Q: What does r2SCAN+rVV10 give for SnPBr [P3m1]?
A: The density is 4.26 g/cm³, the decomposition energy (negative if stable) is 160 meV per atom and the cohesive energy is 3.12 eV per atom.

Q: What does r2SCAN+rVV10 give for YAlI [P$\bar{3}$m1]?
A: The density is 4.50 g/cm³, the decomposition energy (negative if stable) is 4 meV per atom, the cohesive energy is 4.22 eV per atom and the electronic density of states at the Fermi level N(E$_{F}$) is 0.35 per eV per atom.

Task: estimate the r2SCAN meta-GGA result for ZrZnAl$_{2}$ [P4/mmm].
Answer: density 5.23 g/cm³, decomposition energy (negative if stable) -15 meV per atom, cohesive energy 4.10 eV per atom and electronic density of states at the Fermi level N(E$_{F}$) 0.23 per eV per atom

Measurements on K2SnSe3 (triclinic, P-1) find a density of 3.53 g/cm³ (single crystal, calculated from X-ray cell).
Q: What does r2SCAN+rVV10 give for K$_{2}$SnSe$_{3}$ [P2$_{1}$/c]?
A: The density is 3.57 g/cm³, the decomposition energy (negative if stable) is 11 meV per atom and the cohesive energy is 3.28 eV per atom.

In experiments on BN (phase not stated), the density is 2.27 g/cm³ (theoretical density) and the cohesive energy is 6.68 eV per atom (heats of formation).
Q: What does r2SCAN meta-GGA give for boron nitride [P$\bar{6}$m2]?
A: The density is 2.03 g/cm³, the decomposition energy (negative if stable) is 8 meV per atom and the cohesive energy is 6.86 eV per atom.

Q: What does r2SCAN+rVV10 give for LiSbS$_{2}$ [Cc]?
A: The density is 3.79 g/cm³ and the cohesive energy is 3.41 eV per atom.

Task: estimate the r2SCAN+rVV10 result for Li$_{2}$MoO$_{3}$(OH)$_{2}$ [Cc].
Answer: density 3.53 g/cm³, decomposition energy (negative if stable) 99 meV per atom and cohesive energy 4.67 eV per atom

Q: What does r2SCAN meta-GGA give for KRhBi [P4/nmm]?
A: The density is 5.89 g/cm³, the decomposition energy (negative if stable) is 65 meV per atom, the cohesive energy is 3.13 eV per atom and the electronic density of states at the Fermi level N(E$_{F}$) is 0.59 per eV per atom.

Q: What does r2SCAN+rVV10 give for K$_{3}$Cu$_{3}$N$_{2}$ [R$\bar{3}$m]?
A: The density is 4.03 g/cm³, the decomposition energy (negative if stable) is 79 meV per atom and the cohesive energy is 3.11 eV per atom.

Q: What does r2SCAN meta-GGA give for K$_{3}$Pd$_{4}$Au$_{11}$ [P6/mmm]?
A: The density is 12.13 g/cm³, the decomposition energy (negative if stable) is 10 meV per atom, the cohesive energy is 3.36 eV per atom and the electronic density of states at the Fermi level N(E$_{F}$) is 0.23 per eV per atom.

Q: What does r2SCAN+rVV10 give for Ag$_{2}$Te$_{3}$ [Fdd2]?
A: The density is 6.66 g/cm³, the decomposition energy (negative if stable) is 70 meV per atom and the cohesive energy is 2.75 eV per atom.

Q: What does r2SCAN+D4 give for HfSeS [P3m1]?
A: The density is 6.61 g/cm³ and the decomposition energy (negative if stable) is 2 meV per atom.

Task: estimate the r2SCAN+D4 result for SiHBr [P2$_{1}$/m].
Answer: density 2.47 g/cm³ and decomposition energy (negative if stable) 70 meV per atom

Task: estimate the r2SCAN+rVV10 result for RbLiCu$_{2}$Br$_{4}$ [I222].
Answer: density 3.99 g/cm³, decomposition energy (negative if stable) 39 meV per atom and cohesive energy 3.15 eV per atom

Q: What does r2SCAN meta-GGA give for Hf$_{3}$Zr$_{4}$Zn [P$\bar{6}$m2]?
A: The density is 9.15 g/cm³, the decomposition energy (negative if stable) is 122 meV per atom, the cohesive energy is 5.39 eV per atom and the electronic density of states at the Fermi level N(E$_{F}$) is 0.79 per eV per atom.

Measurements on Ga2Te5 (I4/m) find a density of 5.85 g/cm³ (tetragonal, single crystal, directly measured density).
Task: estimate the r2SCAN+rVV10 result for digallium pentatelluride [I4/m].
Answer: density 5.86 g/cm³ and cohesive energy 2.94 eV per atom